Computed values

With DFT-PBEsol, we obtain for the band of the symmetric Mo-Cl stretch of Cl bonded to Mo (mixed with the skeletal bend at Mo bonded to two Cl and three O; torsion of OH bonded to Si; one mode per cell) at the reacting site after the step O-MoOCl3* + H2O → O-MoOCl2(OH)* + HCl (earlier: MoOCl4 binds at O-H and loses Cl as HCl) on low-cristobalite SiO2(101) (single-silanol coverage: 4.9 nm⁻²) (cell area 1.6 nm²) (remark: not checked against measurements; the product may have lower forms; less sure, as it couples to atoms that were held; rough, from few k-points) an infrared band strength per cell, summed over the two in-plane axes of 150 km/mol.
Calculations on the band of the bend of SiH bonded to Ge and two Si (2 modes per cell) beside the reacting site before the step AsH3(g) → AsH2* + H* (at two bonded surface atoms (bare Ge and bare Ge)) on otherwise H-terminated Si(110) (cell area 1.3 nm²) with r2SCAN+rVV10 (remark: not checked against measurements) yield an IR band intensity per simulation cell (electric field along the surface normal) of 1.8 km/mol.